| crystal | method | remark | log10 of the desorption rate constant in s⁻¹ at 200 °C | log10 of the desorption rate constant in s⁻¹ at 300 °C | log10 of the desorption rate constant in s⁻¹ at 400 °C |
|---|---|---|---|---|---|
| SiCl2F2 adsorbed on Si-terminated C49-TiSi2(021) (axes a < c < b) | detailed balance with unit sticking on r²SCAN+rVV10//rev-vdW-DF2 | the same calculation in rev-vdW-DF2 missed its lab check on binding energies | 13.3 | 13.7 | 14.0 |
| SiH3F* on the Si-terminated RhSi(011) surface (MnP structure type, axes b < a < c) | detailed balance with unit sticking on rev-vdW-DF2 | this method missed its lab check on binding energies; some starts fell apart, so it may be short-lived | 9.6 | 10.8 | 11.6 |